With DFT (PBEsol), we obtain for CaCoF6 [R-3m, #166] a DOS near EF (about ±0.2 eV) of 0.714 states/eV per atom, a spin polarization around the Fermi energy of -99.97 % and a largest local spin magnetic moment μ_spin of 0.729 μB.
With mBEEF, we obtain for MgCdZn2Se4 [P-42m, #111] an average volume per atom of 25.5 Å^3/atom.
With MS-PBEl, we obtain for CdMgSSe [R3m, #160] (biaxial ε∥ = -1.5%, (0001) plane) a strain energy of 3.874 meV per atom and a half-trace of the in-plane stress tensor (compression negative) of -1.427 GPa.
With hybrid DFT (HSE06), we obtain for Cd3Zn2S4Te [R3m, #160] a calculated direct band gap of 1.203 eV.